Computed values

| formula | system | functional | remark | result |
|---|---|---|---|---|
| W(NtBu)2(NMe2)2 adsorbed on Ge(100)-(2×1), with one Cl on each dimer atom | molecular adsorption, coverage 0.39 nm⁻² | rev-vdW-DF2//r2SCAN+rVV10 | not checked against measurements; the gap nearly closes, so it's sensitive to the cell and method | E_ads (negative for stable adsorption) -0.55 eV |
| atomic N adsorbed on α-quartz SiO2(0001) with 9.7 F per nm² | adsorbate loading of 0.70 per nm² | r2SCAN+rVV10 | not checked against measurements; at best metastable, as a reacted form is lower in r2SCAN+rVV10 | E_ads (negative for stable adsorption) -0.09 eV; binding energy relative to ½ N₂ (negative = more stable than ½ N₂) 4.70 eV |
| SiMe2(NMe2)2 adsorbed on fluorinated rutile SnO2(110), with 4.7 terminal F and 4.7 bridging F per nm² | molecular adsorption, coverage 0.78 nm⁻² | r2SCAN+rVV10 | not checked against measurements; the gap nearly closes, so it's sensitive to the cell and method; depends on the slab's thickness | E_ads (negative for stable adsorption) -1.63 eV |
| adsorbed magnesocene on an adsorbate-free Pt(111) surface | molecular adsorption, coverage 0.94 nm⁻² | rev-vdW-DF2 | the same calculation in r2SCAN+rVV10 missed its lab check; partly dissociated, with a bond stretched by over 18% | E_ads (negative for stable adsorption) -2.82 eV |
| Ni(CH₂CHCH₂)₂ adsorbed on Ni-terminated δ-Ni₂Si(100) (axes b < a < c) precovered with 2.9 N(CH₃)₂ per nm² | 1.05 nm² of surface per periodic cell | rev-vdW-DF2 | this method missed its lab check on clean surfaces; the layer rearranges into a higher form than its reference, and a lower one may exist; an adsorbed state may be short-lived | adsorption energy (negative values indicate binding) -1.48 eV |
| Rh(acac)(cod) adsorbed on Rh(211) precovered with 7.3 CO per nm² | 1.78 nm² cell, acac: acetylacetonate, cod: 1,5-cyclooctadiene | r2SCAN+rVV10//rev-vdW-DF2 | the same calculation in rev-vdW-DF2 missed its lab check on clean surfaces; the slab's lower magnetic state isn't used | adsorption energy (negative values indicate binding) -2.67 eV; ΔE_ads relative to the clean surface (positive = weaker adsorption) 1.59 eV |
| HF on the (0001) surface of ruthenium precovered with 11.8 fluorine atoms per nm² | 1.02 nm² of surface per periodic cell | rev-vdW-DF2 | this method missed its lab check on clean surfaces; an adsorbed state may be short-lived | adsorption energy (negative values indicate binding) -0.66 eV |
| NH3 adsorbed on Mo(321) precovered with 3.0 (CH3)3CN per nm² | 1.67 nm² cell | RPBE//rev-vdW-DF2 | the same calculation in rev-vdW-DF2 missed its lab check on clean surfaces; the layer rearranges into a lower form than its reference; the search may have missed a lower arrangement of the layer | adsorption energy (negative values indicate binding) -0.30 eV |